| Compound | Space group | Theory | Result |
|---|---|---|---|
| IrLuLa8 | No. 63 | DFT-r2SCAN | formation energy from the elements -0.2 eV/atom |
| CoLa2N | No. 164 | DFT-r2SCAN | density ρ 6.52 g/cm^3; E_hull (compound itself excluded from the hull) 75 meV/atom; cohesive energy E_c 5.07 eV/atom; DOS at the Fermi level 0.56 per eV per atom |